r2SCAN+rVV10 predicts that the Li(i)⁰ defect in trigonal CoCaTeO6 in P312, no. 149 (27-atom host supercell, chemical potentials taken from the elemental phases) (remark: doubtful: the run may have ended in a false, metastable or unconverged electronic or spin state) has an E_form of -3.9 eV.

EAM (force field) gives orthorhombic W3Ta in Immm, no. 71 a B0 of 274 GPa.

EAM (force field) predicts that tetragonal AuNiPdTi in I-4m2, no. 119 has an elastic stiffness constant C44 of 59.45 GPa, a Poisson's ratio (Voigt–Reuss–Hill average) of 0.383, a polycrystalline longitudinal sound velocity of 4.066 km s⁻¹, a transverse wave speed cT in a polycrystalline solid of 1.768 km s⁻¹ and an elastic-constant Debye temperature TD of 239.0 K.

r2SCAN+SOC gives the (001) surface of monoclinic ordered In0.5Ga0.5S in C2/c, no. 15 (t_film = 11.9 Å) a specific surface energy of 0.5 J/m2.